rearranged form of amorphous Si3N4 with NH2 and NH, then modified (added HF: 5.2 per nm²), recoil ejection of SiF(NH2)2 from the surface, kick along the outward normal to the group SiF(NH2)2 as a whole, which has 1 Si-N bond to the surface and whose Si lies 1.87 Å below the highest atom, 1.16 nm² cell at 0 K, one trajectory after a recoil of 11.61 eV | r2SCAN molecular dynamics (remark: a learned potential made the glass) | sphere-integrated magnetic moment on the SiF(NH₂)₂ fragment after 10.3 fs 0.00 μB | sphere-integrated magnetic moment on the SiF(NH₂)₂ fragment after 20.78 fs 0.00 μB | sphere-integrated magnetic moment on the SiF(NH₂)₂ fragment after 32.55 fs 0.00 μB | sphere-integrated magnetic moment on the SiF(NH₂)₂ fragment after 47.55 fs 0.00 μB | sphere-integrated magnetic moment on the SiF(NH₂)₂ fragment after 65.55 fs 0.00 μB | sphere-integrated magnetic moment on the SiF(NH₂)₂ fragment after 91.05 fs 0.12 μB